Computed values

At the PBEsol level, Zr6ZnSb2 in P-62m (at 1 GPa) shows a cell volume per atom of 21 Å³/atom. According to HSE06, Pb5SnS5Se in Pm, No. 6 (+1% uniaxial strain along [100]) has a cell volume per atom of 27 Å³/atom.